Calculated properties

4H-SiC [P63mc], C-site vacancy neighboring O substituting for C, in the lowest form on its migration path / GGA-PBEsol (remark: a rival form or path lies close; not checked against measurements) / trace of the relaxation volume tensor for q = +2, EF at the VBM: -1.8 Å³ / V_rel (q = +2, EF = CBM): -1.5 Å³